First-principles data

According to PET-OMat-S (machine-learned potential), a neutral vacancy on the Ga sublattice in cesium tetrabromogallate (CsGaBr4) (Pnma, orthorhombic) (24-atom supercell, referenced to the pure elements) has a ΔE_f of 4.83 eV.